Computed values

Q: What does HSE06 give for CePN3 (Cmcm)?
A: The calculated electronic band gap is 2.47 eV.

Task: estimate the r2SCAN result for Hf4Pd7Ga6 (Im-3m).
Answer: ε_2^inter(3 eV) 16 and ε_2^inter(5 eV) 11

Q: What does r2SCAN+U give for Ca2TaMoO6 (C2/m)?
A: The electron effective mass perpendicular to the bc plane is 0.65 m_e, the effective electron mass in the b direction is 1.1 m_e and the electron effective mass m_e* along the c direction is 1.1 m_e.

Q: What does r2SCAN give for the 193Ir Mössbauer spectrum of TiIrAl3 (Pm-3m)?
A: The Ir Mössbauer isomer shift with respect to iridium metal is 0.42 mm/s.

Task: estimate the r2SCAN result for RhAu2Zn2 (Cmmm).
Answer: cell volume per atom 15.5 Å³/atom

Q: What does r2SCAN give for Sr2PdHfO6 (P21/c)?
A: The m_h* along b is 3.5 m_e, the hole mass 18° off the c-axis is 3.9 m_e and the effective mass of holes at 18° to the bc-plane normal is 4.1 m_e.

Task: estimate the HSE06 result for MgMnP2O7 (P-1).
Answer: calculated smallest direct gap 5.68 eV

Q: What does r2SCAN give for Lu3AuO6 (P-1)?
A: The hole effective mass at 2° from the b axis is 0.83 m_e, the hole effective mass at 4 degrees from the crystallographic a direction is 6.2 m_e and the hole effective mass perpendicular to the ab plane is 9.9 m_e.